Calculated properties

- Cs2 Cu1 Se4 Ta1 in Fddd, #70: r2SCAN+rVV10 calculated band gap Eg 2.19 eV
- potassium fluorohafnate in Fm-3m, #225: r2SCAN+rVV10 net magnetization 0.00 μB per atom
- beta-tantalum oxide nitride in P2_1/c, #14: HSE06 formation energy from the elements -2.03 eV per atom
- Mn2ReO6 in P42/mnm: r2SCAN formation energy from the elements -1.91 eV per atom